Q: What does HSE06 give for Cl4Cs2F2Mn (I4/mmm)?
A: The largest local spin magnetic moment μ_spin is 2.833 μB.

Q: What does r2SCAN+rVV10 give for Br4Cl2MnTl2 (I4/mmm)?
A: The largest local spin magnetic moment μ_spin is 3.068 μB.

Q: What does DD-r2SCANH give for A-gadolinium(III) oxide?
A: The largest local spin magnetic moment μ_spin is 6.936 μB.

Task: estimate the HSE12s result for the FMnO3Sr2 (100) surface (P4/nmm) (7.6 Å thick) (remark: not the ground state).
Answer: largest local spin magnetic moment μ_spin 3.485 μB

Task: estimate the r2SCAN result for FeNbO4 (C2/m) (remark: not the ground state).
Answer: largest local spin magnetic moment μ_spin 4.016 μB

Task: estimate the HSE06 result for HoVO4 (holmium orthovanadate) (I41/a).
Answer: largest local spin magnetic moment μ_spin 3.959 μB

Task: estimate the HSE06+D3(BJ) result for a two-dimensional (2D) nanosheet of Cl6Cu2Mo (R3) (1-layer).
Answer: largest local spin magnetic moment μ_spin 1.601 μB

Q: What does r2SCAN+rVV10 give for a neutral O vacancy defect (VO) in C4K3N4O2Re (P-1) (supercell of 28 atoms) (remark: doubtful: the result may have an error that comes from the set-up or the analysis)?
A: The largest local spin magnetic moment μ_spin is 0.441 μB.

Task: estimate the HISS result for C2CrN3Ti4 (R3m).
Answer: largest local spin magnetic moment μ_spin 2.565 μB

Q: What does r2SCAN give for EuI2 (europium diiodide) (Pnma)?
A: The largest local spin magnetic moment μ_spin is 6.987 μB.

Task: estimate the r2SCAN+rVV10 result for Ir substituting for Zn (IrZn) (site 5 of 8) in ZnS (zinc(II) sulfide) (P3m1) (sublattice concentration 1/24) (remark: doubtful: differences from other cells or methods may come from unequal k-meshes, smearings or other settings).
Answer: largest local spin magnetic moment μ_spin 1.536 μB

Task: estimate the r2SCAN result for GdInO3 (Pnma).
Answer: largest local spin magnetic moment μ_spin 6.918 μB

Task: estimate the ωB97X result for neutral H at an interstitial site (H_i) in F7FrTl2 (Cmmm) (supercell of 30 atoms) (remark: doubtful: differences from other cells or methods may come from unequal k-meshes, smearings or other settings).
Answer: largest local spin magnetic moment μ_spin 0.371 μB

Task: estimate the HSE06 result for MnSe8Ti4 (R-3m).
Answer: largest local spin magnetic moment μ_spin 4.430 μB

Task: estimate the r2SCAN result for CoO8Sr4Ti (Cmmm).
Answer: largest local spin magnetic moment μ_spin 0.831 μB

Q: What does r2SCAN+rVV10 give for Ba3NiO4 (R-3c)?
A: The largest local spin magnetic moment μ_spin is 1.369 μB.